Formula & Space group & System & Functional & Remark & Electron affinity [eV] & measured \\
\hline
tetragonal Al2InAs2Sb(1 0 0) surface & I-4m2, No. 119 & 4.2 Å slab & HSE03 & - & 3.51 & - \\
Sr4CaO5 & I4/m & (110) surface, 16.9 Å film & vdW-DF & - & 0.35 & - \\
monoclinic ordered W0.5Mo0.5S1.5Se0.5 & C2/m, No. 12 & free-standing 2D crystal, 1 monolayer & SCAN+rVV10 & doubtful & 3.95 & - \\
KNaTeBr6 & P312 & (11-20) surface, 7.3 Å film & r2SCAN+rVV10 & - & 4.35 & - \\
orthorhombic BaMgSnAs2 (barium magnesium tin arsenide) & Cmc21, No. 36 & (1 0 0) facet, 4.5 Å slab & DFT-HSE06 & - & 1.88 & - \\
orthorhombic Li2SnO3 (lithium tin oxide) & Cmc21, No. 36 & (1 0 0) facet, 10.1 Å slab & DFT (LDA) & - & 4.25 & - \\
orthorhombic ordered Cs0.5Li0.5CuBr2(1 0 0) surface & I222, No. 23 & 9.8 Å slab & DFT-r2SCAN & - & 2.57 & - \\
tetragonal GdVO4 (gadolinium vanadium oxide) & I41/a, No. 88 & (0 0 1) facet, 11.3 Å slab & DFT-HSE06 & - & 3.91 & - \\
GaBNP & - & neutral vacant Ga site in a sheet, 32-atom host supercell & DFT-HSE06 & doubtful & 5.56 & - \\
rhombohedral ordered Cd0.8Hg0.2S0.8Se0.2(11-20) surface & R3m, No. 160 & 6.2 Å slab & N12 & - & 3.94 & - \\
hexagonal La2O3(10-11) surface & P-3m1, No. 164 & 8.9 Å slab & DFT-PBEsol & - & 1.01 & La2O3 (P-3m1): electron affinity 1.9 eV \\
tetragonal MgZn2Te3 (magnesium zinc telluride) & I-4m2, No. 119 & (1 0 0) facet, 8.7 Å slab & MS0 & - & 3.32 & - \\
SrNiO3 & P63mc & (10-10) surface, 13.9 Å film & DFT-HSE06 & - & 2.30 & - \\
tetragonal Al2GeTe(1 1 0) surface & I-42d, No. 122 & 19.0 Å slab & PBEsol+D3 & - & 4.29 & - \\
tetragonal ordered PbSnS1.5Se0.5(1 1 0) surface & P4mm, No. 99 & 14.7 Å slab & HISS+SOC & - & 3.64 & - \\
tetragonal ZnAgPO4(1 0 0) surface & I-4, No. 82 & 10.2 Å slab & SCAN+rVV10 & - & 4.78 & - \\
Sn3PtS8 & R-3m & sheet, 2 layers & DFT (LDA) & - & 5.16 & - \\
orthorhombic LuScO3 (lutetium scandium oxide) & Pnma, No. 62 & (1 0 0) facet, 5.6 Å slab & DFT-PBEsol & - & 2.77 & - \\
monoclinic Sn5S6 (tin sulfide) & C2/m, No. 12 & (0 1 0) facet, 16.9 Å slab & DFT-HSE06 & - & 4.41 & - \\
monoclinic RbCuO2 (rubidium copper oxide) & C2/c, No. 15 & (1 0 0) facet, 15.9 Å slab & DFT-PBEsol & - & 4.47 & - \\
tetragonal Rb2CrCl4 (rubidium chromium chloride) & I4/mmm, No. 139 & (1 0 0) facet, 9.9 Å slab & DFT-HSE06 & doubtful & 2.92 & - \\
CsMo3S3 & P63/m & (0001) surface, 8.8 Å film & WC & - & 4.08 & - \\
ordered GaTe0.25Se0.25S0.5 & - & free-standing 2D crystal & DFT (LDA) & doubtful & 4.25 & - \\
Cs2SrMnBr6 & P-3m1 & (10-10) surface, 13.3 Å film & DFT-HSE06 & - & 1.55 & - \\
SnGe & P63/mmc & (10-11) surface, 10.9 Å film, hydrogen-capped & DFT-r2SCAN & - & 3.79 & - \\
triclinic K2MnHgCl6 (potassium manganese mercury chloride) & P-1, No. 2 & (1 1 0) facet, 3.6 Å slab & DFT-r2SCAN & not the ground state & 3.46 & - \\
TaNO & I41md & (110) surface, 9.7 Å film & DFT-PBEsol & - & 4.33 & - \\
monoclinic ordered Cd0.4Zn0.6S0.2Se0.8(1 0 0) surface & C2, No. 5 & 18.2 Å slab & r2SCAN+D4 & - & 4.52 & - \\
CdHgOSe & Pca21 & (100) surface, 6.7 Å film & DFT-HSE06 & - & 4.53 & - \\
rhombohedral BaOsF6 (barium osmium fluoride) & R-3m, No. 166 & (11-20) facet, 3.8 Å slab & DFT-HSE06 & - & 4.01 & - \\
orthorhombic ScSCl & Pmmn, No. 59 & free-standing 2D crystal, 3 ML & DFT (LDA) & - & 4.99 & - \\
ZrS2 & R-3m & sheet, 3 layers & DFT (LDA) & - & 5.78 & - \\